Simulation summary

When Rb2Bi2O5 [P1] is calculated with r²SCAN shifted to the HSE06 gap, the refractive index at long wavelengths is 1.91, the electronic permittivity is 3.65, the refractive index at 589 nm is 1.99, the birefringence at long wavelengths is 0.103, the birefringence at 589 nm is 0.126 and the Abbe number is 14.
We ran r2SCAN meta-GGA on Cr<sub>6</sub>CeS<sub>8</sub> [R-3] and found that its nearest neighbours (Cr–S) is 2.34 Å and its nearest neighbours (Ce–S) is 2.84 Å.
When PtAg<sub>2</sub>Tl<sub>2</sub>O<sub>6</sub> [C2/m] is calculated with r2SCAN meta-GGA, the electron effective mass is 0.55 m_e.
We ran r2SCAN meta-GGA on Ga<sub>3</sub>FeSc [Pm-3m] and found that its states at the Fermi level is 0.40 per eV per atom.